Compound  Symmetry  System  Theory  Remark  Result
anion-doped polar o-Hf₀.₅Zr₀.₅O₂ with 3.12% of the anion sites occupied by N and 1.56% of the O sites vacant as charge compensation  -  Hf₁₆Zr₁₆O₆₁N₂ SQS (one configuration), (001) film strained biaxially by 0%, collective polarization reversal with role reversal of polar and spacer layers  r2SCAN+rVV10  -  saddle-point volume per cation site 33.66 Å^3; calculated E_gap (at the transition state) 3.53 eV
clean InN(0001̄) 2x2, In adatom model  -  reaction C3H8(g) → CH(CH3)2* + H* (dissociative adsorption; CH(CH3)2 goes to the In adatom and H to the N rest atom) at an adatom and the nearest rest atom (bare In and bare N), 1.30 nm² supercell  transition-state theory on r2SCAN+rVV10  this method missed its lab check on barriers; a spin crossing wasn't calculated  log₁₀ of the rate of crossing the barrier from the gas, per free site, in s⁻¹, at p = 1 Torr and T = 400 °C 3.6; log₁₀ of the rate of crossing the barrier from the gas, per free site, in s⁻¹, at p = 1 Torr and T = 550 °C 3.5; log₁₀ of the rate of crossing the barrier from the gas, per free site, in s⁻¹, at p = 1 Torr and T = 700 °C 3.5; log k (base 10, s⁻¹) referenced to the adsorbed state, T = 400 °C 11.3; log k (base 10, s⁻¹) referenced to the adsorbed state, T = 550 °C 11.7; log k (base 10, s⁻¹) referenced to the adsorbed state, T = 700 °C 11.9
OH⁻(aq) cleavage of the Si-O linkage in Si(OH)₃-OAl(OH)₃⁻, a cluster representing Al silicate  -  extra explicit waters: 3, etchant: 1 M, mechanism: associative  PBE0-D3(BJ)/SMD//B3LYP-D4  this method missed its lab check; the change with temperature is unreliable; continuum solvation is poor at so high a charge; the metal has fewer neighbors than in many solids, so may react far more easily than its film; the metal may hold too few waters; forms with a further bridge, which can be much lower, were left out  decadic logarithm of the Eyring–Polanyi rate per bond in s⁻¹ at 80 °C with etchant at 1 mol dm⁻³ -0.2
Si–N bond cleavage by water, assisted by acetic acid, in the aqueous phase for the silicon nitride cluster Si(NH₂)₃–N(SiH₃)₂  -  associative alternative to the lowest reaction path identified, at 1 M etchant with 3 more explicit waters  ωB97M-V/C-PCM//B3LYP-D4  this method missed its lab check; ωB97M-V's Si-N barriers are far below those from measured etch rates  effective activation Gibbs energy at 25 °C (maximum rise above the lowest preceding minimum, reactants included) 59.2 kJ mol⁻¹
tantalum(III) nitride (TaN)  P6̄m2, hexagonal  one S atom captured by the Ta monovacancy, S adjacent to 2 N  r2SCAN+rVV10 on rescaled r2SCAN geometries  not checked against measurements; the small cell strains the interstitial, raising its energy  Eb of interstitial S to the vacancy (no ZPE, Eb > 0 for attraction) 4.18 eV; vacancy trap binding energy for the sulfur interstitial (attraction positive, r2SCAN ZPVE included) 4.22 eV
elemental silicon (Si)  -  substitutional Sn atom next to the N interstitial, N↑ − N↓ equivalent to 1 μB at q = 0 and 0 μB at q = -1, higher-lying local minimum at q = 0  HISS + one-dimensional multiphonon theory with HSE06 coupling  such values missed their lab check badly, and real capture can be far faster  direct MPE electron capture cross section at 300 K (initial charge 0) 7.7e-15 cm²
hydroxylated α-Al2O3(0001), with 5.1 terminal OH and 5.1 bridging OH per nm²  -  surface Al atom (bonded to 4 O, and to Br of the adsorbate; 1.6 Å below the adsorbate-free surface's top heavy atom) beside reacted HBr (split into Br (on Al) and H (on O)), coverage 0.73 per nm²  r2SCAN+rVV10  other products may be lower  d_min(Al–O) 1.74 Å; largest bonded Al–O distance 2.01 Å; Al(surface)-Br(adsorbate) bond distance 2.47 Å
(110) ZnF₂  -  ligand transfer F* + Si(CH3)3(NMe2) → NMe2* + SiF(CH3)3, which hands NMe2 to a top Zn atom (originally bonded to 5 F), 1.65 nm² supercell  RPBE//r2SCAN+rVV10  r2SCAN+rVV10 missed its lab check on barriers; a lower path may exist  activation barrier relative to the adsorbed state 1.56 eV; saddle-point energy relative to the separated reactants 1.73 eV; backward barrier from the adsorbed product state 0.62 eV; overall barrier including desorption (largest rise from any state to a later one) 1.73 eV